Simulation summary

1. ZnSiO3 in C2/m, +3% uniaxial strain along [010]: PBE0@PBE theoretical band-gap energy 5.2 eV
2. hexagonal BaTiO3 in P63/mmc: DFT-HSE06 theoretical band-gap energy 3.3 eV [lab value: BaTiO3 (P4mm): band gap 3.3 eV (n-type)]
3. NiPt₃GeSi₃ in Pm, #6: DFT-PBEsol theoretical band-gap energy 0.0 eV
4. ordered Sn₀.₂Si₀.₃Ge₀.₅ in R3m, #160, -0.75% biaxial strain in the (11-20) plane: DFT-PBE theoretical band-gap energy 0.0 eV
5. SiO₂ (silica) in C2/c, #15: mBJ theoretical band-gap energy 8.4 eV [lab value: SiO2 (amorphous): band gap 8.8 eV (photoconductivity threshold taken as the gap)]
6. Bi₂LaLi in P4/nmm, #129: DFT-r2SCAN theoretical band-gap energy 0.0 eV
7. NiMn₂O₃ in P3̄m1, #164: DFT-r2SCAN theoretical band-gap energy 0.0 eV
8. rutile MgF2 in P42/mnm, started as Pnnm: HSE06@PBE theoretical band-gap energy 9.7 eV [lab value: band gap 12.2 eV]
9. HgZn₃S₂Se₂ in Pmm2, #25: DFT-PBE theoretical band-gap energy 0.6 eV
10. Ti₃SrBa₂O₉ in Pm, #6: DFT (LDA) theoretical band-gap energy 2.2 eV
11. HfZn₂GeO₆ in R3, #146, at 4 GPa: HSE06@PBE theoretical band-gap energy 5.1 eV
12. TiAsCl in P3m1, #156, +0.5% biaxial strain in the (0001) plane: PBE+D3(BJ) theoretical band-gap energy 0.6 eV